Calculated properties

## gas-phase EI fragmentation pathway CoO<sub>2</sub> + e⁻ → CoO + O⁺ + 2e⁻
r2SCAN-D4//ωB97X-D3(BJ) results
remark: not checked against measurements; a ground state's spin is unsure
thermodynamic threshold energy at 0 K: 17.55 eV